Calculated properties

Q: What does LDA give for H1 K1 Se1 (space group #160)?
A: The elastic stiffness constant C$_{44}$ is 11.95 GPa.

Q: What does PBEsol give for F6 Sr1 Zn2 (space group #162) (uniaxially strained by +2% along [1-100]) (remark: without LO-TO splitting)?
A: The maximum zone-center phonon frequency (no LO-TO splitting) is 436 1/cm.

Task: estimate the vdW-DF-cx result for Au2 Ca1 In1 (space group #123).
Answer: bulk modulus B 76 GPa

Task: estimate the LDA result for Pb1 Se1 Sn1 Te3 Zn2 (space group #6).
Answer: heat of formation -0.3 eV per atom

Task: estimate the HSE06 result for Mn4 S3 Se1 (space group #8) (remark: not the ground state).
Answer: max. atomic spin moment m$_s$ 4.572 μ_B

Q: What does optB88-vdW give for Cu3 Ir4 (space group #146) (under 20 GPa pressure)?
A: The mean atomic volume is 13 Å³ per atom.

Task: estimate the PBEsol result for Al3 Si2 Sr3 Zn1 (space group #189).
Answer: arithmetic mean of the Voigt and Reuss shear moduli 35.60 GPa, Young's modulus (Voigt–Reuss–Hill average) 87.86 GPa, elastic stiffness constant C$_{11}$ 89.31 GPa, elastic stiffness constant C$_{12}$ 37.64 GPa, elastic stiffness constant C$_{13}$ 35.10 GPa and elastic stiffness constant C$_{33}$ 101.7 GPa

Task: estimate the rVV10 result for S2 Sn1 Te2 Ti1 (space group #156) (remark: without LO-TO splitting).
Answer: maximum zone-center phonon frequency (no LO-TO splitting) 302 1/cm

Q: What does r2SCAN give for Al4 Ti1 (space group #166)?
A: The density of electronic states g(E) within roughly 0.2 eV on either side of the Fermi level is 0.495 states/eV per atom, the orientationally averaged unscreened plasma frequency is 6.135 eV, the free-carrier plasma energy in the ab plane is 7.158 eV, the free-carrier plasma energy in the c direction is 3.234 eV, the bulk resistivity × MFP, directional mean is 10.35 10⁻¹⁶ Ω m² and the ρλ perpendicular to the c-axis is 7.855 10⁻¹⁶ Ω m².

Task: estimate the PET-OMat-S+D3(BJ) (machine-learned potential) result for W2MoS6 (space group Cm) (+2.4% biaxial strain in the (001) plane).
Answer: lowest zone-center optical phonon frequency (negative if imaginary) 109.5 1/cm

Task: estimate the vdW-DF-cx result for Hf2 N3 Ti1 (space group #139).
Answer: density of electronic states g(E) within roughly 0.2 eV on either side of the Fermi level 0.330 states/eV per atom

Q: What does MS0 give for Ba1 Pt1 Si1 Zn2 (space group #107)?
A: The heat of formation is -0.4 eV per atom.

Q: What does PET-OMat-S (machine-learned potential) give for Ca4 Mg1 Te5 (space group #71) (under biaxial strain of +2% in the (001) plane)?
A: The mean atomic volume is 32 Å³ per atom.

Q: What does r2SCAN+D3(BJ) give for Pt1 S1 Se3 Ti1 (space group #6) (+1.5% (100) biaxial strain, out-of-plane dimension fixed)?
A: The avg. NN distance r$_{NN}$ is 2.432 angstrom, the d$_{min}$(Ti–first shell) is 2.301 angstrom and the longest Ti bond length in the first coordination shell is 2.686 angstrom.

Task: estimate the PBEsol result for O2 S1 Sb1 Zr4 (space group #187).
Answer: heat of formation -1.8 eV per atom

Task: estimate the PBEsol result for In1 Mo1 O4 (space group #109).
Answer: elastic stiffness constant C$_{13}$ 147.3 GPa, elastic stiffness constant C$_{33}$ 355.8 GPa, elastic stiffness constant C$_{44}$ 75.50 GPa, ω$_{max}$(Γ) of the simulation cell 707.5 1/cm, max. atomic spin moment m$_s$ 0.528 μ_B and Hill-averaged Poisson ratio 0.354